Computed values

Formula  Space group  System  Theory  Remark  Result
S4 Sn1 Ta1  Cmmm  -  MACE-MPA-0 (machine-learned potential)  without LO-TO splitting  highest phonon wavenumber at q = 0 (without LO–TO splitting) 351 1/cm
Hf2 Li6 Se7  C2/c  -  SevenNet-0 (machine-learned potential)  -  lowest Γ-point phonon frequency excluding acoustic modes (imaginary reported as negative) 38.66 1/cm
Ga1 N2 W1  P6_3/mmc  -  WC  -  computed electronic band gap 0.00 eV
Mo1 Nb1 Se8 W2  Pmm2  biaxially strained by -1.5% in the (010) plane  r2SCAN+D3(BJ)  -  cell parameter a 3.291 angstrom; lattice constant b 13.00 angstrom; unit cell dimension c 5.701 angstrom; calculated density 8.088 g/cm3; average nearest-neighbour interatomic distance 2.526 angstrom; distance from tungsten to the closest atom in its first coordination shell 2.515 angstrom